Calculated properties

Task: estimate the r²SCAN+rVV10 result for In-substitutional As in freestanding ML InSe (remark: such values missed their lab check).
Answer: (1-/0) CTL above the VBM 2.07 eV, (1-/0) CTL below the CBM 0.00 eV, vacuum-aligned ε(0/-1) -4.20 eV, (2-/1-) CTL above the VBM 2.54 eV, (2-/1-) CTL below the CBM -0.47 eV and vacuum-aligned ε(-1/-2) -3.73 eV

Task: estimate the r²SCAN with HSE06 band edges result for F at an interstitial site (F_i) in monoclinic ZrO2 (remark: a lower state may be missing; the guest may have taken a host atom's site; the host's gap may be too narrow; the carriers probably lie mostly on the host's atoms).
Answer: (1+/3+) CTL above the VBM 0.70 eV, (1+/3+) CTL below the CBM 4.51 eV, (1-/1+) CTL above the VBM 1.74 eV and (1-/1+) CTL below the CBM 3.47 eV

Q: What does rev-vdW-DF2 give for an adatom of Na on free-standing monolayer phosphorene (remark: depends on the cell's size; such values missed their lab check)?
A: The (0/1+) CTL above the VBM is 0.33 eV, the (0/1+) CTL below the CBM is 0.45 eV and the vacuum-aligned ε(+1/0) is -4.83 eV.

Q: What does r²SCAN+rVV10 with HSE06 band edges + a hydrogenic model with r²SCAN's band mass give for a F atom occupying an O lattice site (FO) in α-SnO in P4/nmm, tetragonal (remark: an unsure finite-size correction; this method missed its lab check)?
A: The (0/1+) CTL above the VBM is 0.26 eV and the (0/1+) CTL below the CBM is 0.01 eV.

Q: What does HSE06 on r²SCAN geometries give for an extra In atom in hydrogenated amorphous silicon carbonitride (SiCN:H) with 39% H (mean over cells' lowest sites) (remark: not checked against measurements; the glass is a bond-switching model)?
A: The (0/1+) CTL above the VBM is 2.82 eV.

Task: estimate the HSE06 hybrid DFT result for Ti at an interstitial site (Ti_i) in zinc-blende BAs (remark: a lower state may be missing; less sure for a partly filled d or f shell; a charge may not be stable; this method missed its lab check).
Answer: (1+/2+) CTL above the VBM 0.26 eV and (1+/2+) CTL below the CBM 1.57 eV

Q: What does HSE06 hybrid DFT give for Cl at an interstitial site (Cl_i) in B-Nb2O5 (remark: a lower state may be missing; the host's gap is unsure; this method missed its lab check)?
A: The (1-/1+) CTL above the VBM is 2.74 eV and the (1-/1+) CTL below the CBM is 1.43 eV.

Task: estimate the r2SCAN meta-GGA result for interstitial H next to interstitial H in ZrSiO4 in I41/amd (in its lowest form at each charge) (remark: the pair may not be bound; not checked against measurements).
Answer: (2-/0) CTL above the VBM 4.77 eV, dε(0/-2)/dP, referenced to the VBM 10 meV/GPa and pressure coefficient of the energy separation from the (0/-2) level up to the CBM 18 meV/GPa